Within derived from the RPA on formation and cohesion (on r2SCAN's orbitals), LAMOX (La2Mo2O9) (P1) is found to have a ΔEf per O atom (RPA) of -3.94 eV.
Within derived from the RPA on formation and cohesion (on r2SCAN's orbitals), cubic LAO (Pm-3m) is found to have a ΔEf per O atom (RPA) of -6.05 eV.